{"formula": "MgCd3Te4", "sg": "I-42m", "case": "+1.5% biaxial strain in the (110) plane, other dimensions held", "xc": "r2SCAN", "hole effective mass (harmonic mean over directions) [m0]": 0.293, "strain energy [meV atom⁻¹]": 3.883, "⟨σ∥⟩ (tension positive) [GPa]": 1.289}
{"formula": "CuAuK4AsP", "sg": "Cm, #8", "case": "at 3 GPa", "xc": "N12", "remark": "doubtful", "hole effective mass (harmonic mean over directions) [m0]": 2.218}
{"formula": "monoclinic benzene (C6H6)", "xc": "PBEsol+D3(BJ)", "remark": "doubtful", "hole effective mass (harmonic mean over directions) [m0]": 2.781}
{"formula": "barium zincate", "sg": "P3121, #152", "xc": "PBEsol", "hole effective mass (harmonic mean over directions) [m0]": 2.420}
{"formula": "n-decane (C10H22)", "case": "at 1 GPa", "xc": "r²SCAN+D3(BJ)", "remark": "doubtful", "hole effective mass (harmonic mean over directions) [m0]": 2.265}
{"formula": "pyrite-type SiN2", "case": "-1.2% biaxial strain in the (001) plane", "xc": "HSE06", "remark": "doubtful", "hole effective mass (harmonic mean over directions) [m0]": 0.672}
{"formula": "C4HN5", "sg": "P21/c", "xc": "rVV10", "hole effective mass (harmonic mean over directions) [m0]": 5.213}
{"formula": "Ga4Al4TeSe7", "sg": "P3m1", "case": "+1.5% biaxial strain in the (0001) plane", "xc": "rev-vdW-DF2", "hole effective mass (harmonic mean over directions) [m0]": 0.253, "strain energy [meV atom⁻¹]": 3.533, "⟨σ∥⟩ (tension positive) [GPa]": 1.492}